First-principles data

Within r2SCAN+rVV10, Au6MnHf [C2/m, #12] (remark: doubtful: it includes the strain energy of another functional's geometry) is found to have a ΔE_f of -0.35 eV/atom.

Within HSE06, WTi8 [I4/mmm, #139] is found to have a ΔE_f of 0.16 eV/atom.

Within r2SCAN, Cu3Pd4Pt [Pmmm, #47] is found to have a ΔE_f of -0.09 eV/atom.

Within MS-B86bl, Ti2TaPb3O9 [P-3m1, #164] (remark: doubtful: it includes the strain energy of another functional's geometry) is found to have a ΔE_f of -2.09 eV/atom.

Within r2SCAN, B2PN [I-42d, #122] is found to have a ΔE_f of -0.49 eV/atom.

Within RPA@r2SCAN, Hf2NbSiC4 [P3m1, #156] is found to have a ΔE_f of -0.09 eV/atom.

Ga3InNSb3 [P3m1, #156] was studied in LDA (remark: doubtful: it includes the strain energy of another functional's geometry), where its ΔE_f equals 0.15 eV/atom.

MoHf2SiC4 [P3m1, #156] (P3m1 order with 30% unlike pairs) was studied in r2SCAN, where its ΔE_f equals -0.09 eV/atom.

ScInPbCl6 [P312] was studied in HSE06 (remark: doubtful: it includes the strain energy of another functional's geometry), where its ΔE_f equals -1.62 eV/atom.

NiCo2W [P4/mmm, #123] was studied in vdW-DF-C09, where its ΔE_f equals -0.08 eV/atom.

Within WC, Bi2TiHf3As2 [P-3m1, #164] (P-3m1 order with 0% unlike pairs) (remark: doubtful: it includes the strain energy of another functional's geometry) is found to have a ΔE_f of -0.65 eV/atom.

W2MoCo [R-3m] was studied in MACE-MPA-0 (machine-learned potential), where its ΔE_f equals 0.38 eV/atom.